| crystal | symmetry | method | result |
|---|---|---|---|
| AlOBr | Pmmn, No. 59 | r2SCAN+rVV10 | magnetic moment 0.00 μB/atom |
| Ba2Be3O5 | P321, No. 150 | DFT (r2SCAN) | bulk modulus 102 GPa |
| Ag2FeO3 | C2, No. 5 | DFT (r2SCAN) | volume 12.8 Å³/atom |
| ZnFe3O6 | P1, No. 1 | r2SCAN+U | volume 10.1 Å³/atom |